According to r²SCAN, Al4NP2As (space group R3m) has a volume per atom of 18.3 A^3/atom. At the PBE level, In4Al4As7Sb (space group Pm) ((001) plane strained biaxially by +0.5%) shows a volume per atom of 27.3 A^3/atom. At the LDA (VWN) level, L21 Cu2CoSn (pressure: 4 GPa) shows a total magnetic moment per atom of 0.16 μB/atom. At the PBE level, HfTa2Nb3C6 (hafnium tantalum niobium carbide) (space group Cm) (remark: doubtful: it includes the strain energy of another functional's geometry) shows an E_form of -0.71 eV atom⁻¹.